DFT results

Task: estimate the HSE06 hybrid DFT result for substitutional Co on the Mo site in freestanding 2H-MoS2 monolayer (remark: a hybrid suits the metal reservoir poorly; a lower bound, as the guest's own compounds aren't counted; not checked against measurements).
Answer: formation energy of the neutral defect (Mo-rich, Co from hcp Co) 4.47 eV and formation energy of the neutral defect (S-rich, Co from hcp Co) 1.55 eV